First-principles data

We ran BEEF-vdW on δ-WC and found that its density of states within about 0.4 eV of the Fermi energy is 0.159 states/eV per atom.
When In6Al2Sb5PAs2 (Imm2, No. 44) is calculated with hybrid DFT (HSE06), the calculated Eg is 0.38 eV.
We ran hybrid DFT (HSE06) on Pb5S3Se2(110) surface (I4/mmm, No. 139) (6.0 Å film) and found that its calculated lowest direct bandgap is 2.060 eV.
When Pt substituting for Si in Nb5Si3 (P63/mcm) (8.33% Pt) is calculated with HISS, the density of states within about 0.4 eV of the Fermi energy is 0.429 states/eV per atom.
We ran BEEF-vdW on Ge substituting for Al (site 3 of 7) in Al7As2Sb5 (R3m) (1 in 21) (remark: doubtful) and found that its total magnetic moment per cell is 0.334 Bohr magnetons and its maximum atom-resolved spin moment is 0.038 Bohr magnetons.
We ran rVV10 on substitutional Nb on the Sb site (NbSb) (site 3 of 3) in hexagonal Sb2Te (P-3m1, No. 164) (1 in 24) and found that its density of states within about 0.4 eV of the Fermi energy is 0.366 states/eV per atom.
We ran hybrid DFT (HSE06) on Zr3InN (Cmcm) and found that its density of states within about 0.4 eV of the Fermi energy is 0.418 states/eV per atom.
When a neutral Sc antisite on the Fe site (ScFe) in ScMnFe4 (F-43m, No. 216) (24-atom cell) is calculated with HSEsol, the density of states within about 0.4 eV of the Fermi energy is 0.600 states/eV per atom, the spin polarisation of the electronic states near the Fermi level is -57.11 %, the total magnetic moment per cell is 51 Bohr magnetons and the maximum atom-resolved spin moment is 4.030 Bohr magnetons.